non-crystalline Ga-Zn oxide of metal composition Ga:Zn = 5:1, 12 non-hydroxyl O atoms (those within 4 Å of the defect) at interstitial H (charge -1; as a hydroxyl; nearest metals Ga at 2.4 Å, Ga at 2.5 Å, Ga at 2.5 Å, Ga at 2.6 Å and Zn at 2.6 Å)
functional: r²SCAN
remark: not checked against measurements; a learned potential made the glass; metals trap two of the electrons; includes a lasting rearrangement of the glass; without the cell's charged background, about 0.2 eV higher per unit of positive charge
average O 1s XPS binding-energy shift (initial-state approximation, referenced to the same atoms without the defect): 0.06 eV